According to GGA-PBEsol, SnSiO$_4$ in Cmmm ((010)-plane biaxial strain: +3%) has an energy relative to the unstrained cell of 36.59 meV/atom and a mean in-plane stress, positive in tension of 18.63 GPa.

According to r²SCAN+D3(BJ)-ATM, RaSr$_2$Se$_3$ in P$\bar{3}$m1 ((11$\bar{2}$0)-plane biaxial strain: +2%) has an energy relative to the unstrained cell of 6.734 meV/atom and a mean in-plane stress, positive in tension of 1.577 GPa.

At the MS0 level, CsRbAl$_2$S$_4$ in C2 (-3% [010] uniaxial strain, lateral dimensions fixed) shows an energy relative to the unstrained cell of 2.531 meV/atom and a uniaxial stress, positive in tension of -0.823 GPa.

According to r²SCAN+D3(BJ), zinc-blende beryllium telluride ((110)-plane biaxial strain: +2.4%) has an energy relative to the unstrained cell of 10.19 meV/atom and a mean in-plane stress, positive in tension of 3.219 GPa.

According to PET-OMat-S+D3(BJ) (machine-learned potential), aluminum monotelluride in R$\bar{3}$m ((0001)-plane biaxial strain: +1.5%) has an energy relative to the unstrained cell of 3.474 meV/atom and a mean in-plane stress, positive in tension of 1.188 GPa.

According to GFN1-xTB (tight binding), 3R-tungsten disulfide (+4.5% [11$\bar{2}$0]/[0001] shear strain) (remark: doubtful: it relaxed to a cell whose proportions differ from the given one's by over 8%) has an energy relative to the unstrained cell of 1.536 meV/atom and a shear stress of 0.643 GPa.

At the GGA-PBEsol level, ScAlN$_2$ in P4/mmm ((001)-plane biaxial strain: -1.2%) shows an energy relative to the unstrained cell of 4.506 meV/atom and a mean in-plane stress, positive in tension of -6.032 GPa.

At the GGA-PBEsol level, titanium orthosilicate in I$\bar{4}$ ((001)-plane biaxial strain: +1%) shows an energy relative to the unstrained cell of 0.981 meV/atom and a mean in-plane stress, positive in tension of 0.847 GPa.

At the GGA-PBEsol level, fluorite cadmium fluoride in Fm$\bar{3}$m (uniaxially strained by -1.5% along [111]) shows an energy relative to the unstrained cell of 0.668 meV/atom and a uniaxial stress, positive in tension of -0.917 GPa.

At the r²SCAN level, PbSn$_2$ZnS$_4$ in Cm (under biaxial strain of +3% in the (100) plane, other dimensions fixed) shows an energy relative to the unstrained cell of 9.671 meV/atom and a mean in-plane stress, positive in tension of 1.866 GPa.

At the CHGNet 0.3.0 (machine-learned potential) level, LaCuSnS3 in P21/m (+2% biaxial strain in the (001) plane) shows an energy relative to the unstrained cell of 1.739 meV/atom and a mean in-plane stress, positive in tension of 0.588 GPa.

According to WC, LiSc$_2$TaO$_6$ in R3 ((0001)-plane biaxial strain: +0.75%) has an energy relative to the unstrained cell of 1.240 meV/atom and a mean in-plane stress, positive in tension of 2.308 GPa.

According to PBEsol+D3(BJ), Ag$_2$CdSiS$_4$ in Pmn2$_1$ (+3.6% [010]/[100] shear strain) has an energy relative to the unstrained cell of 0.792 meV/atom and a shear stress of 0.340 GPa.

According to GGA-PBEsol, TaNbCuAl$_3$ in R3m (uniaxially strained by +2% along [1$\bar{1}$00]) has an energy relative to the unstrained cell of 5.179 meV/atom and a uniaxial stress, positive in tension of 5.534 GPa.

According to PET-MAD-S 1.6+D3(BJ) (machine-learned potential), InSiS$_3$ in P$\bar{3}$1m ((0001)-plane biaxial strain: +0.5%) has an energy relative to the unstrained cell of 0.520 meV/atom and a mean in-plane stress, positive in tension of 0.762 GPa.

At the PET-OMat-S (machine-learned potential) level, YScInN$_3$ in I4mm ((001)-plane biaxial strain: -0.8%) shows an energy relative to the unstrained cell of 1.270 meV/atom and a mean in-plane stress, positive in tension of -1.959 GPa.